DFT results

r2SCAN run on alpha-PbCsBr3 finished: density = 4.584 g/cm³, mean distance to the nearest neighbour = 3.218 Å, lattice constant a = 5.944 Å, mean distance from the Pb site to its 6 nearest neighbours = 2.972 Å [observed: a = 5.874 Å (cubic perovskite); PbCsBr3 (orthorhombic, Pnma): density = 4.86 g/cm³]